Simulation summary

compound & case & method & 50% thermal conductivity accumulation frequency [1/cm] & 90% thermal conductivity accumulation frequency [1/cm] \\
\hline
usovite (Ba$_{2}$CaMgAl$_{2}$F$_{14}$) & evaluated at temperature T = 600 K & r2SCAN & 51 & 352 \\